GaSb (F-43m) with Si replacing 3.12% of the Ga atoms (5.5×10²⁰ cm⁻³), without spin-orbit coupling, r2SCAN+rVV10 cell size and shape kept as before doping, periodically spaced neutral dopants | TASK on r2SCAN geometries (remark: not checked against measurements; the sampled k-points may miss some valleys) | E$_{F}$ relative to the CB edge: 0.506 eV
In-site-doped InN (P63mc, [C]/([C]+[In]) = 6.25%, N_C = 2.0×10²¹ cm⁻³), q = 0 dopants in a periodic supercell, undoped-host r2SCAN lattice parameters, site symmetry C$_{s}$, scalar-relativistic | LAK on r2SCAN geometries (remark: not checked against measurements; the host is distorted throughout the cell) | E$_{F}$ relative to the CB edge (undoped host, rigid bands, equal number of added electrons): 2.016 eV | density of states at E$_{F}$ with the host bands unperturbed and E$_{F}$ shifted to give the same electron concentration: 2.9e+21 per eV per cm³
InAlP$_{2}$, P-4m2 phase, with 6.25% of P replaced by Te (1.4 × 10^21 cm^-3), atomically ordered alloy, neutral dopants on a regular lattice, r2SCAN cell of the dopant-free crystal, SOC off | LAK on r2SCAN geometries (remark: not checked against measurements; the sampled k-points may miss some valleys) | E$_{F}$ relative to the CB edge: 0.360 eV
β-Ga2O3 (C2/m) with P on 1.67% of the Ga sites (6.3×10²⁰ cm⁻³), periodic array of neutral dopants, site beside 4 O, at the undoped r2SCAN lattice, site symmetry m, no spin-orbit coupling | TASK on r2SCAN geometries (remark: not checked against measurements) | E$_{F}$ − E$_{C}$ (undoped host with the same number of electrons in jellium): 1.142 eV
GaP (F-43m) with Si on 3.12% of the Ga sites (7.7×10²⁰ cm⁻³), periodic array of neutral dopants, at the undoped r2SCAN lattice, no spin-orbit coupling | r2SCAN meta-GGA (remark: not checked against measurements) | E$_{F}$ relative to the CB edge (undoped host, rigid bands, equal number of added electrons): 0.215 eV | density of states at E$_{F}$ with the host bands unperturbed and E$_{F}$ shifted to give the same electron concentration: 6.6e+21 per eV per cm³
rutile GeO$_{2}$ (P42/mnm) with a 2.08% F fraction on the O sublattice (1.5×10²¹ cm⁻³), non-SOC calculation, ordered array of neutral impurities, host at its undoped r2SCAN lattice constants | TASK on r2SCAN geometries (remark: not checked against measurements) | E$_{F}$ − E$_{C}$ (undoped host with the same number of electrons in jellium): 1.218 eV
N-site-doped InN (P63mc, [Se]/([Se]+[N]) = 6.25%, N_Se = 2.0×10²¹ cm⁻³), non-SOC calculation, ordered array of neutral impurities, host at its undoped r2SCAN lattice constants | LAK on r2SCAN geometries (remark: not checked against measurements) | E$_{F}$ − E$_{C}$ (undoped host with the same number of electrons in jellium): 2.031 eV
Zn2SnO4 (P4122) with Ta on 12.5% of the Sn sites (1.5×10²¹ cm⁻³), periodic array of neutral dopants, at the undoped r2SCAN lattice, no spin-orbit coupling | LAK on r2SCAN geometries (remark: not checked against measurements) | E$_{F}$ relative to the CB edge: 1.273 eV